DFT results

At the r2SCAN meta-GGA level, Ni₂AuZn₃ [P4/mmm] shows an energy of formation of -0.22 eV/atom.
According to r2SCAN meta-GGA, Co₄Sb₄TeSe₃ [R3] has an energy of formation of -0.23 eV/atom.
At the DFT (PBEsol) level, NaSnGaF₆ [P312] shows an energy of formation of -2.55 eV/atom.
At the PET-OMat-S (machine-learned potential) level, CaCuAl₄Ge₂ [R-3m] shows an energy of formation of -0.31 eV/atom.
According to DFT (PBEsol), TiAlAg₂ [Cmcm] has an energy of formation of -0.11 eV/atom.
At the HSE06 hybrid DFT level, Cs₆Au₂I₃Br [C2] shows an energy of formation of -1.29 eV/atom.
At the DFT (PBEsol) level, Ba4SbICl4 [Cm] shows an energy of formation of -2.15 eV/atom.
According to DFT (PBEsol), TaTiN [P31m] has an energy of formation of -1.28 eV/atom.
At the DFT (PBEsol) level, CsKPF₆ [P3m1] shows an energy of formation of -2.51 eV/atom.
According to MACE-MPA-0 (machine-learned potential), NbAu₂ [I4/mmm] has an energy of formation of -0.06 eV/atom.
According to RPA@r2SCAN, Zr₃NbN₄ [Pm-3m] has an energy of formation of -1.64 eV/atom.
At the SCAN level, aluminum niobate [I4₁md] (remark: doubtful: it includes the strain energy of another functional's geometry) shows an energy of formation of -3.13 eV/atom.
At the r2SCAN meta-GGA level, MgZrZn₂ [P4/mmm] shows an energy of formation of -0.22 eV/atom.
According to PET-OMat-S (machine-learned potential), HfZr₄VN₆ [P3m1] (remark: not the ground state) has an energy of formation of -1.66 eV/atom.
At the SevenNet-l3i5 (machine-learned potential) level, WRh₅Al₄ [P4/mmm] shows an energy of formation of -0.88 eV/atom.
At the MS-B86bl level, Ta₃CrMo₂ [P4/mmm] shows an energy of formation of -0.10 eV/atom.
According to SCAN, InSbO₂ [P6₃/mmc] has an energy of formation of -1.36 eV/atom.
According to r2SCAN meta-GGA, Ti₄InSnC₂ [P-6m2] has an energy of formation of -0.84 eV/atom.
According to HSE06 hybrid DFT, Li₂ZnSiSe₄ [I-4] has an energy of formation of -0.98 eV/atom.
According to DFT (PBEsol), Pd₉Al₂Sn [P-3m1] has an energy of formation of -0.59 eV/atom.
According to BEEF-vdW, Ti₄PtLi [P4/mmm] has an energy of formation of -0.23 eV/atom.
According to vdW-DF-cx, YAuAl₂ [Cmcm] (remark: doubtful: it includes the strain energy of another functional's geometry) has an energy of formation of -0.71 eV/atom.
According to OFR2, chalcopyrite In₀.₅Ga₀.₅P [I-42d] has an energy of formation of -0.38 eV/atom.
According to DFT (PBEsol), Hf₂NiAg [Fm-3m] has an energy of formation of -0.11 eV/atom.